Computed values

trigonal CTi2 (P-3m1, No. 164), constrained to the CV2 lattice / DFT (r2SCAN) / elastic-constant Debye temperature TD: 655.6 K
cubic V4N (Pm-3m, No. 221), biaxially strained by -0.5% in the (110) plane / MACE-MPA-0 (machine-learned potential) / total energy per atom referenced to zero strain: 0.289 meV atom⁻¹ / ⟨σ∥⟩ (tension positive): -0.758 GPa
cubic Mn4Ir3PtSn4 (P-43m, No. 215), up-up-down-down antiferromagnetic order / DFT (r2SCAN) / calculated energy gap: 0.00 eV
trigonal TiRuPd2Si5 (P3m1, No. 156) / DFT (r2SCAN) / atomic volume: 15.8 Å³ per atom